First-principles data

glaserite K3NaS2O8; GLLB-SC; CBM effective mass 0.57 m₀
KNaZn2F6 (Fm-3m); PBE (remark: without LO-TO splitting); highest-frequency Γ mode without LO–TO splitting 519 cm^-1